Simulation summary

Formula; Space group; Case; Functional; Strain-induced change in total energy [meV per atom]; σ (uniaxial, tension positive) [GPa]
NbAs; I4₁md; uniaxial [100] strain of +3%; DFT-PBE; 8.056; 4.892